[DFT (r2SCAN)] RuAsP (#31): theoretical density = 7.30 g/cm3, decomposition energy ΔEd (compound minus competing phases) = 6 meV per atom, atomization energy per atom = 4.75 eV atom⁻¹; vs experiment: RuAsP (loellingite, Pnnm): density = 7.41 g/cm³ (298 K)
[r²SCAN+rVV10] 2H-TaS2 (P63/mmc): theoretical density = 6.96 g/cm3, decomposition energy ΔEd (compound minus competing phases) = -18 meV per atom, atomization energy per atom = 6.05 eV atom⁻¹; vs experiment: density = 6.86 g/cm³ (hexagonal); TaS2 (phase not stated): cohesive energy = 5.87 eV per atom
[r²SCAN+rVV10] ordered CdTe₀.₀₆₂₅S₀.₉₃₇₅ (#229): theoretical density = 6.10 g/cm3, decomposition energy ΔEd (compound minus competing phases) = 59 meV per atom, atomization energy per atom = 2.90 eV atom⁻¹
[DFT (r2SCAN)] Ba2IrPd (P-3m1): theoretical density = 7.92 g/cm3, atomization energy per atom = 4.15 eV atom⁻¹, total density of states (TDOS) at EF = 0.639 per eV per atom
[DFT (r2SCAN)] Al₈Mg₄CsP₃Te₁₂ (#82): theoretical density = 4.00 g/cm3, decomposition energy ΔEd (compound minus competing phases) = 49 meV per atom, atomization energy per atom = 3.40 eV atom⁻¹
[DFT (r2SCAN)] Sn₃CuCo₂Zr₃ (#44): theoretical density = 7.72 g/cm3, decomposition energy ΔEd (compound minus competing phases) = -25 meV per atom, atomization energy per atom = 4.96 eV atom⁻¹, total density of states (TDOS) at EF = 0.68 per eV per atom
[r²SCAN+rVV10] SnClF2 (Cm): theoretical density = 4.24 g/cm3, decomposition energy ΔEd (compound minus competing phases) = 3 meV per atom, atomization energy per atom = 3.81 eV atom⁻¹
[DFT (r2SCAN)] Pb3Ge2O10 (C2/m): theoretical density = 8.55 g/cm3, decomposition energy ΔEd (compound minus competing phases) = 15 meV per atom, atomization energy per atom = 4.28 eV atom⁻¹
[r²SCAN+rVV10] IrGd₂Te (#11): theoretical density = 10.15 g/cm3, atomization energy per atom = 5.87 eV atom⁻¹, total density of states (TDOS) at EF = 0.25 per eV per atom
[DFT (r2SCAN)] LiCa2YSeS3 (Pnma): theoretical density = 3.17 g/cm3, decomposition energy ΔEd (compound minus competing phases) = 21 meV per atom, atomization energy per atom = 4.89 eV atom⁻¹
[r²SCAN+rVV10] Bi₂Co₃S₂ (#199): theoretical density = 8.95 g/cm3, atomization energy per atom = 3.92 eV atom⁻¹, total density of states (TDOS) at EF = 0.40 per eV per atom
[r²SCAN+rVV10] ThY₂SrTe₆ (#12): theoretical density = 5.68 g/cm3, decomposition energy ΔEd (compound minus competing phases) = 46 meV per atom, atomization energy per atom = 4.83 eV atom⁻¹